DFT results

We ran DD-PBE0 on HSE06 geometries on Si on C's site next to a vacancy of C in C in Fd-3m (charge +1, spin 1/2, about C2h symmetry, nucleus: C with 4 C at 1.54 to 1.56 Å, 1.54 Å from the atom with the most spin, mean of 2 alike) and found that its carbon-13 contact hyperfine coupling is -6.36 MHz, its dipolar ¹³C hyperfine coupling constant T (A∥ = a_iso + 2T) is 0.88 MHz and its spin-up minus spin-down electron count in the atom's Voronoi cell is 0.001 electrons.
We ran DD-PBE0 on HSE06 geometries on Sc on Si's site next to Ti on Si's site in 4H-SiC in P63mc (4H polytype, charge 0, spin 1/2, on the quasi-cubic site of Si and the quasi-cubic site of Si, about C1 symmetry, nucleus: C with 4 Si at 1.87 to 1.90 Å, 2.8 Å from the atom with the most spin, the higher in isotropic coupling's size of 2 such) and found that its carbon-13 contact hyperfine coupling is 13.3 MHz, its dipolar ¹³C hyperfine coupling constant T (A∥ = a_iso + 2T) is 8.25 MHz and its spin-up minus spin-down electron count in the atom's Voronoi cell is 0.074 electrons.